Computed values

A (100) slab of Ag6Pt5 (approx. thickness: 9 Å, orientation: {211} (parent cubic basis)) was studied in vdW-DF-cx, where its calculated bandgap equals 0.00 eV.
Within PBEsol+DMFT, a two-dimensional crystal of CrSe8V3 in #166 (1-layer) is found to have a calculated bandgap of 0.00 eV.
Within mBEEF, a (10-10) film of Ca2RhZn3 (about 9 Å thick (on the ordered crystal's own axes)) is found to have a calculated bandgap of 0.00 eV.
Within HSE06, Sc2Te4Y(001) surface in #12 (d_slab = 19.2 Å) is found to have a calculated bandgap of 0.00 eV.
The (110) surface of V3Ru2 in P4/mmm (4.2 Å film) was studied in HSE06, where its calculated bandgap equals 0.00 eV.
beryllium diphosphide(001) surface in #92 (d_slab = 12.7 Å) was studied in r2SCAN, where its calculated bandgap equals 1.59 eV.
Within HSE06, FeMnSi2Y(100) surface in #119 (d_slab = 3.8 Å) is found to have a calculated bandgap of 0.00 eV.
Within r2SCAN+SOC, As2In5N2P in #160 is found to have a calculated bandgap of 0.00 eV.
Within HISS, Hf3N4Nb(11-20) surface in #166 (d_slab = 7.9 Å) is found to have a calculated bandgap of 0.00 eV.
The (110) surface of Cs2GeBr6 in Fm-3m (11.3 Å film) was studied in HSE06, where its calculated bandgap equals 2.25 eV.
ZnSe in R3m was studied in HSEsol, where its calculated bandgap equals 2.23 eV. In the lab, ZnSe (F-43m) shows a band gap of 2.58 eV (298 K).
Within SCAN+rVV10, NbPd2(110) surface in #139 (d_slab = 11.8 Å) is found to have a calculated bandgap of 0.00 eV.